Al (space group Fm-3m) (under uniaxial tension along [210], all other stress components relaxed) was studied in DFT-r2SCAN, where its smallest aluminum–aluminum separation at maximum stress between atoms that were neighbours at zero strain equals 2.79 Å and its longest Al–Al bond length at peak stress (bonds as defined in the unstrained crystal) equals 3.16 Å.
Within DFT-r2SCAN, the Σ9 (552)/(-1-12)[1-10] asymmetric tilt grain boundary in CsCl-type RuAl is found to have a minimum Al-Al distance of 2.49 Å, a min. Al-Ru interatomic distance, d_min of 2.31 Å and a minimum Ru-Ru distance of 2.48 Å.
the Σ51 (551)[1-10] symmetric tilt grain boundary in CsCl-type NiAl was studied in DFT-r2SCAN (remark: may depend on the cell's size), where its minimum Al-Al distance equals 2.48 Å, its min. Al-Ni interatomic distance, d_min equals 2.29 Å and its minimum Ni-Ni distance equals 2.31 Å.